Simulation summary

MnCo2Ga4 (R-3m) by r²SCAN, harmonic -> lowest optical phonon at Γ (negative if imaginary) by r2SCAN 110 cm⁻¹, highest phonon at Γ without the LO shift by r2SCAN 274 cm⁻¹, lowest phonon among the waves that double the cell (negative if imaginary) by r2SCAN 64 cm⁻¹, most imaginary phonon (negative, or 0 if there is none) by r2SCAN 0 cm⁻¹, top of the phonon spectrum by r2SCAN 293 cm⁻¹, mean phonon frequency by r2SCAN 181 cm⁻¹